DFT results

Si2CGe in No. 156, +1% biaxial (0001) strain at constant perpendicular cell length by GFN1-xTB (tight binding) → density of states within about 0.4 eV of the Fermi energy 0.095 states/eV per atom, total energy per atom referenced to zero strain 2.290 meV atom⁻¹, average in-plane stress (tensile positive) 2.236 GPa